Computed values

Task: estimate the PBE result for ZrSi7C8 in #156 (on the lattice of GeSi7C8).
Answer: CBM effective mass 0.89 m_0

Q: What does PBEsol give for Rb2KCrF6 in Fm-3m?
A: The CBM effective mass is 2.57 m_0.

Task: estimate the PBEsol result for TaSbO5 in I4mm (at 2.5 GPa).
Answer: CBM effective mass 1.21 m_0

Q: What does GFN1-xTB (tight binding) give for SnSi5C6 in #156 (+0.75% biaxial strain in the (0001) plane)?
A: The CBM effective mass is 0.82 m_0.

Task: estimate the PBEsol result for yttrium oxide (Y2O3) in #11 (+1.5% biaxial strain in the (010) plane).
Answer: CBM effective mass 1.00 m_0

Q: What does PBE give for ordered CdIn0.5Al1.5O4 in #8 (+4.5% biaxial strain in the (001) plane)?
A: The CBM effective mass is 0.25 m_0.

Task: estimate the PBE+D3 result for a sheet of SnSSe (+6% biaxial strain in its plane).
Answer: CBM effective mass 0.40 m_0

Q: What does r²SCAN+rVV10 give for ordered W0.5Mo0.5S2 in #160?
A: The CBM effective mass is 0.60 m_0.

Q: What does WC give for ClF3 in Cmc21 (remark: doubtful)?
A: The CBM effective mass is 4.34 m_0.

Task: estimate the LDA (VWN) result for anatase TiO2 in I41/amd (-2% biaxial strain in the (110) plane).
Answer: CBM effective mass 0.53 m_0
Experimentally, unstrained TiO2 (anatase, I41/amd) has an electron mass of 1 m_e (approximate).

Task: estimate the PBEsol result for ordered Ba0.5Ca0.5HfO3 in #6 (+2.25% uniaxial strain along [010]).
Answer: CBM effective mass 0.55 m_0

Task: estimate the LDA result for ordered Sn0.75Ge0.25O2 in #47 (-0.5% biaxial strain in the (001) plane).
Answer: CBM effective mass 0.17 m_0

Task: estimate the r2SCAN result for BiGaSe2Te in Cm.
Answer: CBM effective mass 0.34 m_0

Task: estimate the AM05 result for ordered CsSnCl2.5Br0.5 in #65.
Answer: CBM effective mass 0.12 m_0

Task: estimate the PBEsol result for ZrSi2O6 in #21 (+2.4% biaxial strain in the (001) plane, other dimensions held).
Answer: CBM effective mass 0.71 m_0

Q: What does PBE+D3(BJ) give for ordered In0.5Ga0.5S0.25Se0.75 in #156 (+2.4% biaxial strain in the (0001) plane, other dimensions held)?
A: The CBM effective mass is 0.11 m_0.

Task: estimate the GLLB-SC result for B4N3P in #166 (+3% shear strain between [1-100] and [11-20]).
Answer: CBM effective mass 0.81 m_0

Q: What does r2SCAN give for beta-sodium disulfide (at 6 GPa)?
A: The CBM effective mass is 0.60 m_0.

Task: estimate the PBEsol result for LaYAl2O6 in #121.
Answer: CBM effective mass 0.63 m_0

Task: estimate the LDA result for ordered Ga0.5Al0.5P0.75As0.25 in #6 (+1.2% biaxial strain in the (100) plane).
Answer: CBM effective mass 0.11 m_0

Q: What does PBE give for Y2ScInN4 in R3m?
A: The CBM effective mass is 0.37 m_0.

Q: What does PBE+SOC give for ordered CuCl0.75Br0.25 in #156?
A: The CBM effective mass is 0.21 m_0.

Q: What does PBE give for Ba2TiSnO6 in P4/mmm (at 6 GPa) (remark: doubtful)?
A: The CBM effective mass is 0.68 m_0.

Q: What does PBE give for ScInAl2O6 in #146?
A: The CBM effective mass is 0.40 m_0.

Task: estimate the PBE result for magnesium oxide (MgO) (+3% uniaxial strain along [111], other dimensions held).
Answer: CBM effective mass 0.33 m_0

Task: estimate the PBE result for titanium orthosilicate (TiSiO4) in #5 (remark: doubtful).
Answer: CBM effective mass 6.62 m_0

Q: What does r2SCAN give for BaSi6N8 in #44 (-1% biaxial strain in the (100) plane)?
A: The CBM effective mass is 1.23 m_0.

Q: What does r2SCAN give for Li2In2SeS3 in C2?
A: The CBM effective mass is 0.30 m_0.

Q: What does PBE give for yttrium niobate (YNbO4) in #14 (-2.4% uniaxial strain along [001]) (remark: doubtful: the differences between the cells may be largely numerical noise or rounding)?
A: The CBM effective mass is 0.69 m_0.

Q: What does WC give for CdSnPbCl6 in #149?
A: The CBM effective mass is 0.37 m_0.

Q: What does r2SCAN give for cubic perovskite calcium hafnate (at 3 GPa)?
A: The CBM effective mass is 0.51 m_0.

Q: What does PBE give for strontium hafnate (SrHfO3) in #63 (+1% uniaxial strain along [100], other dimensions held)?
A: The CBM effective mass is 0.58 m_0.